DFT results

When orthorhombic Nb8Pd (space group Fmmm) is calculated with GGA-PBEsol (remark: without LO-TO splitting), the highest optical phonon frequency at Γ is 215 cm-1.

When the tetragonal LaAu2GaSn (100) surface (space group P4/nmm) (6.8 Å film) is calculated with HSE06, the mean density of states in a window of roughly ±0.2 eV centred on E_F is 0.508 states/eV per atom.

When the orthorhombic Ti3Ga (100) surface (space group Pmmn) (4.6 Å film) is calculated with WC (remark: doubtful: it includes the strain energy of another functional's geometry), the surface energy γ is 2.1 J m⁻².

We ran GGA-PBEsol on triclinic Ag13In2 (space group P-1) and found that its cell volume per atom is 17 Å3/atom.

When a nickel dopant on a sulfur site (NiS) in orthorhombic InS (space group Pnnm) (1 in 16) is calculated with GGA-PBEsol (remark: doubtful: it relaxed to a cell whose proportions differ from the given one's by over 8%), the ΔE_sub is 2.5 eV.

When a hafnium dopant on a palladium site (HfPd) in NiAs-type PdTe (1 in 16) is calculated with r²SCAN, the mean density of states in a window of roughly ±0.4 eV centred on E_F is 0.533 states/eV per atom.

We ran r²SCAN on triclinic Ba5Mg4In4 (space group P-1) and found that its unit-cell parameter a is 5.091 Å, its b-axis length is 9.831 Å and its lattice parameter c is 9.831 Å.

When RuNi4Al5 (space group C2/m) is calculated with r²SCAN, the mean density of states in a window of roughly ±0.2 eV centred on E_F is 0.470 states/eV per atom.